tetragonal WAl2Cu (P4/mmm, tetragonal), cell parameters taken from WPt2Cu by r²SCAN -> calculated band-gap energy 0.00 eV
CdMgZnS3 (Cc) by r2SCAN+D3(BJ)-ATM -> calculated band-gap energy 2.61 eV
trigonal ordered MoSe1.25Te0.75 (P3m1, trigonal) by HSEsol -> calculated band-gap energy 0.69 eV
orthorhombic ordered Hf0.5Ti0.5C (Pmmn, orthorhombic), cell parameters taken from HfZrC2 by HSE06 -> calculated band-gap energy 0.00 eV